formula & symmetry & case & lab value & theory & remark & result \\
\hline
Ba$_{2}$SrZrW$_{2}$O$_{5}$N$_{4}$ & #9 & - & - & r2SCAN+rVV10 & - & atomic volume 14.2 Å³/atom \\
Li$_{3}$Ba$_{3}$Sm$_{2}$ScO$_{9}$ & #20 & - & - & r2SCAN+rVV10 & - & formation energy from the elements -3.06 eV atom⁻¹ \\
TlAsO$_{2}$ & #14 & - & - & r2SCAN+rVV10 & - & formation energy from the elements -1.18 eV atom⁻¹ \\
Cu3Mg2SbO6 & C2/m & - & - & hybrid DFT (HSE06) & - & calculated smallest valence-to-conduction band separation at the same k-point 2.47 eV; calculated E$_{g}$ (with SOC) 2.46 eV \\
Mn$_{9}$Cu$_{2}$Al$_{5}$ & #166 & - & - & DFT (r2SCAN) & - & density 5.68 g/cm^3; energy above the convex hull of competing phases 58 meV/atom; cohesive energy E$_{c}$ 3.61 eV atom⁻¹; N(E$_{F}$) 0.66 per eV per atom \\
BaF$_{2}$ & #189 & - & BaF2 (Fm-3m): bulk modulus 56.4 GPa (300 K) & DFT (r2SCAN) & - & bulk elastic modulus 68 GPa \\
Ir$_{3}$Te$_{6}$S$_{2}$ & #148 & - & - & DFT (r2SCAN) & - & formation energy from the elements -0.18 eV atom⁻¹ \\
ordered AgIn$_{0.5}$Al$_{0.5}$O$_{2}$ & #164 & - & - & DFT (r2SCAN) & - & optical dielectric constant calculated with r2SCAN 5.22 \\
LiPt$_{8}$Cu$_{15}$ & #69 & (1 1 3) surface plane & - & DFT (r2SCAN) & on the LiPt4Cu7 side of (113), O next to Cu, Li and Pt, H to Cu and Pt & E$_{ads}$(dissociated H$_{2}$O, adjacent fragments, r2SCAN) -0.95 eV \\
NaRh$_{2}$Sn$_{2}$ & #127 & (2 0 1) surface plane & - & RPBE & - & ΔE_O (RPBE) 0.50 eV; energy of adsorption of CO (GGA-RPBE) -1.76 eV; difference in adsorption energy (O minus CO) calculated with the RPBE functional 2.26 eV \\
CdMo$_{4}$S$_{8}$ & #194 & - & - & DFT (r2SCAN) & - & formation energy from the elements -0.82 eV atom⁻¹ \\
Ca$_{4}$EuO(BO$_{3}$)$_{3}$ & #8 & - & - & DFT (r2SCAN) & - & shear modulus 43 GPa; tensile modulus 112 GPa \\